When TaNbO5 (Pmm2) is calculated with PBE, the cell length a is 3.859 angstrom, the b lattice parameter is 7.453 angstrom and the unit-cell edge length c is 6.221 angstrom.